First-principles data

[AM05] HfTiS2Se2, isolated sheet: theoretical band-gap energy = 0.00 eV
[HSE06@PBE] HfZr3O8 (P-42m): theoretical band-gap energy = 6.15 eV
[PBE0@PBE] Sb2S3, isolated sheet: theoretical band-gap energy = 2.41 eV
[r²SCAN] trigonal Al3P2As (P-3m1), (0001) plane strained biaxially by +1%: theoretical band-gap energy = 0.00 eV
[DFT-LDA] rocksalt CaSe: theoretical band-gap energy = 1.83 eV; vs experimental value: band gap 3.85 eV (NaCl type, single crystal, 2 K, indirect, X conduction band to Gamma valence band)
[DFT-LDA] monoclinic Sc2GaN3 (C2/m): theoretical band-gap energy = 0.76 eV
[GGA-PBE] TiSnSi2O8 (P3), P3 order with 50% unlike pairs: theoretical band-gap energy = 3.32 eV
[revPBE] tetragonal NaYGe2O6 (P4/mmm), at 16 GPa: theoretical band-gap energy = 1.81 eV
[HSE06@PBE] α-NaAlO2 (R-3m), (0001) plane strained biaxially by +1.2%: theoretical band-gap energy = 6.24 eV
[GGA-PBE] PbCdTe2 (C2/m), -1.5% biaxial strain in the (001) plane, other dimensions held: theoretical band-gap energy = 0.00 eV
[PBE0@PBE] tetragonal Ca4NSbBr2 (I-4m2): theoretical band-gap energy = 3.02 eV
[DFT-LDA] monoclinic ordered Sn0.25Ge0.375Si0.375 (Cm): theoretical band-gap energy = 0.00 eV
[r2SCAN+rVV10] monoclinic Al4NPAs2 (Cm), (001) plane strained biaxially by +3%: theoretical band-gap energy = 0.15 eV
[GW (G0W0@PBE)] 4H-SiC (P6_3mc), at 9 GPa: theoretical band-gap energy = 3.10 eV; vs experimental value: SiC (4H, P63mc) at ambient pressure: band gap 3.2 eV (indirect)
[GGA-PBE] monoclinic MgZnW2O8 (P2): theoretical band-gap energy = 3.10 eV
[GW (G0W0@PBE)] rhombohedral ordered AlTe0.5Se0.5 (R3m): theoretical band-gap energy = 1.57 eV